DFT results

compound  symmetry  system  theory  remark  result  measured
BaCaBiH  P-6m2, hexagonal  -  LAK  -  cell volume per atom 30.7 Å³/atom  -
Au2AgPd3In2  C222, orthorhombic  -  SevenNet-l3i5 (machine-learned potential)  -  Hill shear modulus 20.35 GPa; aggregate Young's modulus Y (VRH) 57.83 GPa; Poisson's ratio (Voigt–Reuss–Hill average) 0.421; v_L (polycrystal) 3.473 km/s; speed of sound (shear waves, polycrystal) 1.286 km/s; Debye temperature from elastic wave velocities 166.7 K  -
Au3B2  R-3c  -  PBEsol  -  calculated density 15.28 g cm⁻³; average distance from each atom to its closest neighbor 2.044 Å; a-axis length 5.736 Å; lattice parameter c 14.02 Å; ⟨d⟩ from the Au site to its 4 NNs 2.385 Å  -
ZnAl2SiN4  Pm  -  HSE06  -  calculated density 4.071 g cm⁻³; average distance from each atom to its closest neighbor 1.807 Å; a-axis length 4.979 Å; unit-cell edge length b 3.052 Å; lattice parameter c 5.461 Å; conventional-cell β 90.28 deg  -
SrLaAu4  Cmmm  -  vdW-DF  -  calculated bandgap energy 0.00 eV  -
V3Mo3Au2  R32, rhombohedral  -  r2SCAN  doubtful  DOS near E_F (about ±0.2 eV) 0.870 states/eV per atom  -
Ba2PbSrO4  Cmmm  -  optB88-vdW  doubtful  hole effective mass (harmonic mean over directions) 0.982 mₑ  -
PbSn4SeTe4  I4mm  -  PET-OMat-S (machine-learned potential)  without LO-TO splitting  maximum zone-center phonon frequency (no LO-TO splitting) 138 cm-1  -
BaAu2SnSe4  I222  -  PET-MAD-S 1.6 (machine-learned potential)  -  E_form -0.84 eV/atom  -
pyrargyrite (Ag3SbS3)  R3c  -  mTASK  -  calculated bandgap energy 1.99 eV  optical gap 1.93 eV (pyrargite, single crystal, 300 K, absorption edge)
Al2Te4Se  I4/m, tetragonal  -  PET-OMAD-S (machine-learned potential)  -  Hill shear modulus 21.62 GPa; aggregate Young's modulus Y (VRH) 50.02 GPa; elastic stiffness coefficient c11 48.80 GPa; elastic stiffness coefficient c12 1.86 GPa; elastic stiffness coefficient c13 12.57 GPa; elastic stiffness coefficient c33 76.85 GPa  -
AgGaSeTe  Cc, monoclinic  at 1.5 GPa  PBEsol  -  cell volume per atom 26.3 Å³/atom  -
Pd4InGaAl4  C2/m  -1% uniaxial strain along [001]  r2SCAN  -  cell volume per atom 16.7 Å³/atom  -
Sc2ZrIn  P4/mmm  -  AM05  -  cell volume per atom 22.4 Å³/atom  -
RbLaF4  P4/mmm, tetragonal  -  AM05  -  softest optical mode frequency at q = 0 (negative if unstable) 80.77 cm-1  -
YMnPb  P63/mmc, hexagonal  in the ScMnPb lattice  MS-PBEl  -  DOS near E_F (about ±0.2 eV) 0.817 states/eV per atom; spin polarization near E_F -50.52 %; maximum spin magnetic moment on a single atom 3.666 Bohr magnetons  -
CuAl4  P-6m2, hexagonal  -  PBEsol  -  cell volume per atom 15.1 Å³/atom  -
SrLaAg2Ga2  P-3m1, trigonal  uniaxial strain ∥ [11-20]: +2.4%  PBEsol  without LO-TO splitting  maximum zone-center phonon frequency (no LO-TO splitting) 163 cm-1  -
vanadium metal  Im-3m, cubic  uniaxial strain ∥ [111]: +1.5%  HSE06  -  calculated bandgap energy 0.00 eV  unstrained V (Im-3m): band gap 0 eV (a metal, no gap)
Ba5SSe4  Immm, orthorhombic  -  PBEsol+D3(BJ)  doubtful  CBM effective mass 0.40 mₑ  -
Li2PbGeS3Se  Cm, monoclinic  +1% isotropic strain within the (010) plane  HISS  -  calculated bandgap energy 3.04 eV  -
Ag2ZnCd  I-4m2  -  r2SCAN  -  cell volume per atom 17.2 Å³/atom  -
K3HF2  Immm, orthorhombic  -  r²SCAN+D3(BJ)-ATM  -  hole effective mass (harmonic mean over directions) 2.455 mₑ  -
Sr2As2O2Te3  C2/m  -  r2SCAN  -  cell volume per atom 25.7 Å³/atom  -